Task: estimate the LDA result for perovskite SrTiO3 with 6 Ba for Sr and 6 Hf for Ti in 8 formula units (one quasi-random cell, stress-free, space group Cm, pseudocubic axes a ≤ b ≤ c) (remark: the same calculation in PBEsol on the r2SCAN+rVV10 structure missed its lab check).
Answer: electronic contribution to the permittivity along a 5.02, bb component of the electronic dielectric tensor 5.02 and ε∞ along c 4.87